{"compound": "gas-phase ligand-exchange reaction TaHCl4 + AlH3 → TaH2Cl3 + AlH2Cl", "method": "ωB97X-D3(BJ)", "bond length r(Ta–Cl) (reactant 1, reacting bond) [Å]": 2.27, "MBO of the reacting Ta–Cl bond in reactant 1": 1.20, "Hirshfeld charge q_Ta in reactant 1 [e]": 0.58, "separation between the Al and H atoms of the second reactant's reacting bond [Å]": 1.59, "second-reactant Mayer bond order for the Al–H bond that undergoes reaction": 0.95, "charge on the aluminum centre in the second reactant by Hirshfeld partitioning [e]": 0.49}